DFT results

Pd diffusion along the Σ7(321)[-111] STGB in fcc Au was studied in r²SCAN (remark: this method missed its lab check), where its migration barrier of the Pd_Au–V_Au complex in the [-111] direction equals 0.60 eV and its Em^[1-45] (Pd interstitial/interstitialcy) equals 0.61 eV.